Simulation summary

Formula  Space group  Case  Functional  Remark  Isotropic ¹³C hyperfine coupling a [MHz]  Axial ¹³C hyperfine coupling b (A∥ = a + 2b) [MHz]  Net spin on the atom (in its Voronoi cell) [electrons]  Net p spin on the atom (in its PAW sphere) [electrons]
4H-SiC  P63mc  Cu on Si's site, 4H polytype, charge -1, spin 1, on the hexagonal site of Si, about C3v symmetry, nucleus: C with 3 Si at 1.82 Å and 1 Cu at 2.00 Å, 2.0 Å from the atom with the most spin  HSE06  not fully relaxed  -3.25  -0.39  0.030  0.015